crystal; space group; case; functional; result
B19 TiPt; -; cobalt on the platinum site, 1 out of 16; MACE-MPA-0 (machine-learned potential); energy of substitution 1.2 eV
Fe3PtPdNi; Amm2; (010) surface, d_slab = 7.4 Å; MACE-MPA-0 (machine-learned potential); surface energy γ 2.0 J/m^2